Task: estimate the HSE06 hybrid DFT result for Pd3Te2 (#63) (DFT-r2SCAN optimised structure, a_0 < c_0 < b_0).
Answer: average Fermi velocity 7.31 ×10⁵ m/s

Task: estimate the LAK result for GaPdSc (#62) (r²SCAN meta-GGA geometry, axes labelled c, a, b from longest to shortest).
Answer: average Fermi velocity 5.89 ×10⁵ m/s

Task: estimate the r2SCAN + spin-orbit coupling result for Ni12Y2P7 (#174) (r²SCAN geometry).
Answer: average Fermi velocity 2.11 ×10⁵ m/s

Q: What does r2SCAN + spin-orbit coupling give for MnP-type IrSi (Pnma) (r2SCAN structure, axes b < a < c) (remark: the lattice has imaginary phonons at 295 K in one or more functionals)?
A: The average Fermi velocity is 4.70 ×10⁵ m/s.

Q: What does HSE06 hybrid DFT give for CaCu5-type Cu5Sr (r²SCAN geometry)?
A: The average Fermi velocity is 9.38 ×10⁵ m/s.

Task: estimate the DFT (PBEsol) result for GeNb3S6 (P63/mcm) (r2SCAN structure).
Answer: average Fermi velocity 3.72 ×10⁵ m/s

Q: What does r2SCAN meta-GGA give for Pt4BaGe12 (#204) (r²SCAN geometry)?
A: The average Fermi velocity is 4.57 ×10⁵ m/s.

Task: estimate the DFT (PBEsol) result for cubic perovskite AuCsCl3 (r²SCAN geometry) (remark: without dispersion, so weakly bound layers or chains may lie too far apart).
Answer: average Fermi velocity 8.85 ×10⁵ m/s

Q: What does LAK give for Pt2Mo (#71) (r²SCAN geometry, a < b < c setting) (remark: the lattice has imaginary phonons at 295 K in one or more functionals)?
A: The average Fermi velocity is 6.44 ×10⁵ m/s.

Q: What does HSE06 hybrid DFT give for Ag3Ca5 (#140) (r²SCAN geometry)?
A: The average Fermi velocity is 5.68 ×10⁵ m/s.

Task: estimate the r2SCAN + spin-orbit coupling result for D019 Ir3W (#194) (r²SCAN geometry).
Answer: average Fermi velocity 4.87 ×10⁵ m/s

Q: What does HSE06 hybrid DFT give for CuYP2 (#129) (r²SCAN geometry)?
A: The average Fermi velocity is 12.5 ×10⁵ m/s.

Q: What does HSE06 hybrid DFT give for Sc2Ni2Sn (P4/mbm) (r2SCAN structure)?
A: The average Fermi velocity is 5.98 ×10⁵ m/s.

Task: estimate the LAK result for Rh3La (#194) (r²SCAN geometry).
Answer: average Fermi velocity 3.71 ×10⁵ m/s

Task: estimate the HSE06 hybrid DFT result for Zn2V3N (#213) (r²SCAN geometry) (remark: this method found a gap on its coarse mesh, which may be false).
Answer: average Fermi velocity 2.42 ×10⁵ m/s

Q: What does LAK give for Rh4YB4 (#137) (r²SCAN geometry)?
A: The average Fermi velocity is 3.93 ×10⁵ m/s.

Task: estimate the LAK result for LaCu2Sn2 (P4/nmm) (r2SCAN structure).
Answer: average Fermi velocity 7.13 ×10⁵ m/s

Q: What does HSE06 hybrid DFT give for InPdSr (#62) (r²SCAN meta-GGA geometry, axes labelled c, a, b from longest to shortest)?
A: The average Fermi velocity is 6.70 ×10⁵ m/s.

Q: What does r2SCAN + spin-orbit coupling give for Ga2NiCa (#63) (DFT-r2SCAN optimised structure, a_0 < c_0 < b_0)?
A: The average Fermi velocity is 6.51 ×10⁵ m/s.

Task: estimate the DFT (PBEsol) result for SrNi2Al9 (P6/mmm) (r2SCAN structure).
Answer: average Fermi velocity 6.57 ×10⁵ m/s

Task: estimate the LAK result for Au2CaGe2 (#139) (r²SCAN geometry).
Answer: average Fermi velocity 10.0 ×10⁵ m/s

Q: What does r2SCAN + spin-orbit coupling give for Nb2CS MAX phase (P63/mmc) (r2SCAN structure)?
A: The average Fermi velocity is 5.84 ×10⁵ m/s.

Q: What does LAK give for Rh5Sr2B4 (#69) (r²SCAN geometry, a < b < c setting)?
A: The average Fermi velocity is 4.33 ×10⁵ m/s.

Q: What does HSE06 hybrid DFT give for NiSrSi3 (#107) (r²SCAN geometry)?
A: The average Fermi velocity is 8.40 ×10⁵ m/s.

Task: estimate the HSE06 hybrid DFT result for NiNbAs2 (#62) (r²SCAN meta-GGA geometry, axes labelled c, a, b from longest to shortest).
Answer: average Fermi velocity 4.66 ×10⁵ m/s

Q: What does r2SCAN + spin-orbit coupling give for Ga2PdLu (#63) (DFT-r2SCAN optimised structure, a_0 < c_0 < b_0)?
A: The average Fermi velocity is 6.84 ×10⁵ m/s.

Task: estimate the HSE06 hybrid DFT result for SnRhY (#189) (r²SCAN geometry).
Answer: average Fermi velocity 5.59 ×10⁵ m/s

Q: What does LAK give for Pb2P3O10 (#8) (r2SCAN-relaxed structure, c < a < b)?
A: The average Fermi velocity is 1.88 ×10⁵ m/s.

Task: estimate the r2SCAN meta-GGA result for PdLaSb (#194) (r²SCAN geometry) (remark: without dispersion, so weakly bound layers or chains may lie too far apart; its Fermi surface is small, so slight doping could change this greatly).
Answer: average Fermi velocity 3.85 ×10⁵ m/s

Task: estimate the HSE06 hybrid DFT result for CaNi2P2 (I4/mmm) (r2SCAN structure).
Answer: average Fermi velocity 7.26 ×10⁵ m/s

Task: estimate the HSE06 hybrid DFT result for CdCoLa4 (#216) (r²SCAN geometry).
Answer: average Fermi velocity 2.45 ×10⁵ m/s

Q: What does DFT (PBEsol) give for MoPt2-type Ni2V (r²SCAN geometry, a < b < c setting)?
A: The average Fermi velocity is 3.93 ×10⁵ m/s.